Crystal & System & Functional & Remark & log10 of the uptake rate ratio of Cu(111) to HfO$_{2}$ at 250 °C \\
\hline
bare Cu(111) versus amorphous HfO2 with 6.7 OH per nm² & initial uptake of MoO2Cl2 after the inhibitor acetylacetone (enol) (100 Pa; a full layer wherever it stays), precursor at 10 Pa & transition-state theory on r2SCAN+rVV10 (no better than guessing on published processes) & this method missed its lab check on sticking probabilities; first steps on ideal surfaces, not a film's selectivity; one patch of a glass that a learned potential made; this approach missed its lab check on selectivity; uptake on Cu(111) is rough; uptake on HfO2 is rough & 6.8 \\